compound & symmetry & theory & result & experimental value \\
\hline
AgCd3(CO3)4 & C2, no. 5 & HSE06 hybrid DFT & calculated bandgap energy 0.08 eV & - \\
As2O3 & P2_1, no. 4 & r2SCAN+rVV10 shifted to the HSE06 gap & E_onset (direct absorption, α = 1/μm) 4.75 eV; calculated excess of the optical onset over the energy gap 0.15 eV; E_onset (direct absorption, α = 10/μm) 5.16 eV; coefficient of direct absorption for 589 nm light 0.00 per μm; ideal solar cell efficiency η (thickness L = 0.5 μm, direct absorption) 0.0 % & - \\
VRh5Zn4 & P4/mmm, no. 123 & r2SCAN meta-GGA & interband part of Im ε(ω) at a photon energy of 0.5 eV 72; interband part of Im ε(ω) at a photon energy of 0.75 eV 51; interband part of Im ε(ω) at a photon energy of 1 eV 32; interband part of Im ε(ω) at a photon energy of 1.25 eV 23; interband part of Im ε(ω) at a photon energy of 1.5 eV 23; interband part of Im ε(ω) at a photon energy of 2 eV 20 & - \\
Y2Au3Zn & Fmmm, no. 69 & r2SCAN meta-GGA & small-sphere absorption in water over the 400–700 nm range 33 μm²/μm³; small-sphere absorption in water over the 700–1350 nm range 5.0 μm²/μm³ & - \\
Hg4GeS6 & Cc & r2SCAN+rVV10 & 5d orbital population per Hg atom (occupied states) 9.9; mean energy of the filled mercury 5d states measured from the valence band edge -6.19 eV; 4s orbital population per Ge atom (occupied states) 1.2; mean energy of the filled germanium 4s states measured from the valence band edge -10.32 eV; 4p orbital population per Ge atom (occupied states) 2.3; 3p orbital population per S atom (occupied states) 4.8 & - \\
Zn2SiO4 & I-42m, no. 121 & r2SCAN meta-GGA & ΔE_hull 30 meV atom⁻¹; cohesive energy E_c 4.94 eV atom⁻¹; theoretical density 4.31 g cm⁻³ & Zn2SiO4 (willemite, R-3): density = 3.9 g/cm³ \\
K2Pb3Br8 & C2/m & r2SCAN+rVV10 & electric field gradient (EFG) V_zz at potassium nuclei -0.73 ×10²¹ V/m²; K-site field-gradient asymmetry parameter 0.26; abs(C_Q) for K 1.06 MHz; highest K NQR frequency 0.537 MHz & - \\
NpO3 & I4/mcm, no. 140 & r2SCAN+U & 6d orbital population per Np atom (occupied states) 1.5; mean energy of the filled neptunium 6d states measured from the valence band edge -3.13 eV; 5f orbital population per Np atom (occupied states) 3.6; mean energy of the filled neptunium 5f states measured from the valence band edge -1.38 eV; 2p orbital population per O atom (occupied states) 4.4; mean energy of the filled oxygen 2p states measured from the valence band edge -2.23 eV & - \\